We ran r2SCAN+rVV10 on BiIn₃S₆ (20-1) in P2₁/m, monoclinic and found that its surface energy is 0.5 J/m2. We ran r2SCAN+rVV10 on La₄GeTe₃ in Cmmm, orthorhombic and found that its density is 6.33 g/cm³, its energy above competing phases is 3 meV/atom, its cohesive energy is 5.27 eV/atom and its states at Fermi level is 0.42 per eV per atom. We ran r²SCAN on CaLaGa₃OS₆ (10-2) in P2₁, monoclinic and found that its surface energy is 0.7 J/m2. When Na₂VO₃ in Pnma, orthorhombic is calculated with r2SCAN+rVV10, the shear modulus is 40 GPa and the Young's modulus is 102 GPa. We ran r2SCAN+rVV10 on In₂AlAs₃ (116) in I-4m2, tetragonal and found that its surface energy is 0.8 J/m2. We ran r²SCAN on Zr₈O₂N₃ in C2/m, monoclinic and found that its density is 6.90 g/cm³, its energy above competing phases is 107 meV/atom, its cohesive energy is 6.79 eV/atom and its states at Fermi level is 0.43 per eV per atom. We ran r2SCAN+rVV10, for its lowest face on BaZnBiSb in I4/mmm, tetragonal and found that its surface energy is 0.58 J/m² and its work function is 3.46 eV. When an isolated Y impurity in NbRe in Cmmm, orthorhombic is calculated with r²SCAN, the heat of solution of Y is 1.57 eV, the heat of solution of Y at saturation is 2.02 eV and the change of volume by one atom of Y is 5.3 Å³. When Pd16B3 in C2/c is calculated with DFT-LDA, the net magnetic moment is 0.0 μB/atom. We ran r²SCAN on BeGeN2 in I-42d and found that its binding energy of a hydrogen-like donor is 72.1 meV, its orbital radius of a hydrogen-like donor is 10.9 Å and its static permittivity that screens a point charge is 9.1. When Lu₂H₃ in P4₂/mcm, tetragonal is calculated with r²SCAN, the net magnetic moment is 0.0 μB/atom. We ran r2SCAN+rVV10 on Ga4Al2O9 in P-3c1 and found that its bulk modulus is 246 GPa.